* W(110) (clean surface), reaction WF6 → WF5* + F* at a full inhibitor layer of acetylacetone (enol) (bound by Hacac → C5H7O2* + ½ H2; 2.7 per nm²), supercell area of 1.48 nm²: optB88-vdW//r²SCAN+rVV10 (remark: not checked against measurements; the adsorbed precursor is ionized, so this holds only at about one per cell; the inhibitors move aside, over an unknown barrier; the top may be a constrained point on the way into the layer) activation barrier (from the adsorbed state) 1.64 eV
* molybdenum (110) surface with an ordered (2×1) oxygen adlayer in three-fold hollows at half-monolayer coverage, reaction [C6H6N]* + Hf(NMe2)4 → NMe2* + [C6H6N]Hf(NMe2)3 (Hf(NMe2)4 = tetrakis(dimethylamido)hafnium) at a full inhibitor layer of aniline (bound by aniline → C6H6N* + ½ H2; 3.9 per nm²), 10 Pa gas pressure, 1.82 nm² cell: transition-state theory on r²SCAN+rVV10 (remark: not checked against measurements; from a constrained structure, not a true saddle; with estimated vibrations) log10 of the prefactor of the reaction from the adsorbed state in s⁻¹ (250 °C) 7.8, log10 of the rate constant of the reaction from the adsorbed state in s⁻¹ (250 °C) -28.8
* NiSi(010) without adsorbates, in the Pnma convention that takes b as the shortest axis, reaction Ru(EtCp)2 → C14H17Ru* + H* (by C-H scission; Ru(EtCp)2 = bis(ethylcyclopentadienyl)ruthenium), supercell area of 1.13 nm²: r²SCAN+rVV10 (remark: not checked against measurements; the slab has a lower form) reaction energy (from the separated reactants to the adsorbed products) -1.84 eV
* bare TiN(100), reaction Ru(tmm)(CO)3 → Ru(tmm)(CO)2* + CO* (Ru(tmm)(CO)3 = tricarbonyl(trimethylenemethane)ruthenium) at a full inhibitor layer of pinacolborane (bound by HBpin → HBpin*; 2.2 per nm²), less one molecule per cell,, 1.78 nm² cell, gas at 10 Pa: transition-state theory on r²SCAN+rVV10 (remark: not checked against measurements; an unconfirmed saddle; its electronic state is in doubt; the inhibitors move aside, over an unknown barrier; with estimated vibrations) Arrhenius activation energy of the reaction from the adsorbed state (250 °C) 0.55 eV, log10 of the prefactor of the reaction from the adsorbed state in s⁻¹ (250 °C) 13.1, log10 of the rate constant of the reaction from the adsorbed state in s⁻¹ (250 °C) 7.8, log10 of the reverse rate constant in s⁻¹ (250 °C) 2.3, log10 of the forward rate per site in s⁻¹, ignoring the reverse reaction (250 °C) 3.9
* Cu(111) (clean surface), reaction RuO4 → RuO4* (between the inhibitors) at a full inhibitor layer of octylphosphonic acid (bound by OctPO3H2 → PC8H18O3* + ½ H2; 5.4 per nm²), less one molecule per cell,, 10 Pa gas pressure, 1.48 nm² cell: transition-state theory on optB88-vdW//r²SCAN+rVV10 (remark: not checked against measurements; from a constrained structure, not a true saddle; the inhibitors move aside, over an unknown barrier; the reference layer relaxed to a lower form; the top may be a constrained point on the way into the layer; with estimated vibrations) log10 of the rate constant of the reaction from the adsorbed state in s⁻¹ (250 °C) 7.5
* amorphous HfO₂ at an OH density of 6.7 per nm² with adsorbed Mo(cht)(CO)₂*, formed by loss of CO from Mo(cht)(CO)₃, reaction Mo(cht)(CO)2* + H2 → Mo(cht)(CO)2(H2) (which leaves the surface), 10 Pa gas pressure, 1.19 nm² cell: transition-state theory on rev-vdW-DF2//r²SCAN+rVV10 (remark: not checked against measurements; a higher saddle may lie on the way; one patch of a glass that a learned potential made; the precursor's own reaction is doubtful; the reference surface relaxed to a lower form; the surface rearranged as it relaxed) log10 of the net rate per site in s⁻¹, ignoring competing reactions (150 °C) -5.2, log10 of the net rate per site in s⁻¹, ignoring competing reactions (250 °C) -3.6, log10 of the net rate per site in s⁻¹, ignoring competing reactions (350 °C) -2.5, log10 of the net rate per site in s⁻¹, ignoring competing reactions (450 °C) -1.6
* Ir(111) (clean surface), reaction Ru(EtCp)2 → C14H17Ru* + H* (by C-H scission; Ru(EtCp)2 = bis(ethylcyclopentadienyl)ruthenium), 10 Pa gas pressure, 1.02 nm² cell: transition-state theory on r²SCAN+rVV10 (remark: this method missed its lab check on sticking probabilities; a higher saddle may lie on the way; crowded by its periodic images; with estimated vibrations) log10 of the reverse rate constant in s⁻¹ (250 °C) 6.8, log10 of the reaction probability per collision (250 °C) 0.0
* Ru(0001) (clean surface), bis(ethylcyclopentadienyl)manganese adsorbed, 10 Pa gas pressure, 1.01 nm² cell: transition-state theory on rev-vdW-DF2//r²SCAN+rVV10 (remark: this method missed its lab check on desorption; crowded by its periodic images; the adsorbed molecule has a nearly broken bond; the gas's spin state is unsure) log10 of the equilibrium fractional coverage by the intact molecule, ignoring reactions (250 °C) 0.0
* amorphous MoO₃ with 4.1 OH per nm² (a model of molybdenum's native oxide) on which MoO₂Br₂ has reacted with a surface O-H* to give O-MoO₂Br* and HBr, reaction MoO2Br* + H2 → MoHO2* + HBr, supercell area of 1.46 nm²: r²SCAN+rVV10 (remark: one patch of a glass that a learned potential made; the precursor's own reaction is doubtful) H-Br distance at the transition state (a bond that the reaction forms) 1.58 Å, Mo-H distance at the transition state (a bond that the reaction forms) 1.79 Å, H-H distance at the transition state (a bond that the reaction breaks) 1.15 Å, Mo-Br distance at the transition state (a bond that the reaction breaks) 2.92 Å, lower bound on the transition state's imaginary frequency 97 cm-1, zero-point correction to the transition-state energy (relative to the separated reactants) 0.08 eV
* bare Pt(111), reaction Ru(EtCp)(NC4H4) → Ru(EtCp)* + NC4H4* (Ru(EtCp)(NC4H4) = (ethylcyclopentadienyl)(pyrrolyl)ruthenium), 1.07 nm² cell: rev-vdW-DF2//r²SCAN+rVV10 (remark: r2SCAN+rVV10 missed its lab check on barriers; its electronic state is in doubt) transition-state energy (relative to the separated reactants) -1.27 eV
* product state of Ru(chd)(CO)₃ → Ru(chd)(CO)₂* + CO on amorphous Al₂O₃ with 7.2 OH per nm², reaction Ru(chd)(CO)2* + H2 → Ru(chd)(CO)(H2)* + CO, supercell area of 1.11 nm²: ωB97M-V//r²SCAN+rVV10 (remark: not checked against measurements; one patch of a glass that a learned potential made; the slab has a lower form) reaction energy (from the separated reactants to the adsorbed products) 0.76 eV, reaction energy (from the separated reactants to the separated products) 0.96 eV, desorption energy of the gaseous product 0.20 eV
* 4H-SiC(0001), with one OH on each top Si atom, bis(ethylbenzene)molybdenum adsorbed, 0.98 nm² cell, gas at 10 Pa: transition-state theory on optB88-vdW//r²SCAN+rVV10 (remark: not checked against measurements; an electron probably moves on adsorption; on the hexagonally stacked one of this polytype's two terraces) log10 of the equilibrium fractional coverage by the intact molecule, ignoring reactions (250 °C) -4.0